DFT results

## CuI, doped with 10^18 cm⁻³ Li, grown at 250 °C with anion share 0.6
VASP (PBEsol with hybrid band edges) results
log10 of the holes per cm³: 18.59
acceptor level: 0.150 eV